* TaNb2W3Mo6 (space group Immm): DFT (r2SCAN) niobium electric field gradient (Vzz) 0.17 ×10²¹ V/m², η of the EFG at Nb 0.06, unsigned quadrupole coupling constant (QCC) of Nb 1.30 MHz, highest zero-field quadrupole resonance frequency of the Nb nuclei 0.217 MHz
* NaLi2SbCl8 (space group P-1, triclinic): r²SCAN+rVV10 sodium electric field gradient (Vzz) -1.85 ×10²¹ V/m², η of the EFG at Na 0.27, unsigned quadrupole coupling constant (QCC) of Na 4.64 MHz, highest zero-field quadrupole resonance frequency of the Na nuclei 2.35 MHz, lithium electric field gradient (Vzz) -0.115 ×10²¹ V/m², η of the EFG at Li 0.60
* intermetallic Pd4Pt5Zn2 (space group C2/m, monoclinic): DFT (r2SCAN) zinc electric field gradient (Vzz) -2.35 ×10²¹ V/m², η of the EFG at Zn 0.87, unsigned quadrupole coupling constant (QCC) of Zn 6.92 MHz, highest zero-field quadrupole resonance frequency of the Zn nuclei 1.87 MHz
* SrYAgTe2Se (space group Cmcm): r²SCAN+rVV10 yttrium electric field gradient (Vzz) 1.61 ×10²¹ V/m², η of the EFG at Y 0.98, tellurium electric field gradient (Vzz) 13.0 ×10²¹ V/m², η of the EFG at Te 0.11, selenium electric field gradient (Vzz) -7.65 ×10²¹ V/m², η of the EFG at Se 0.78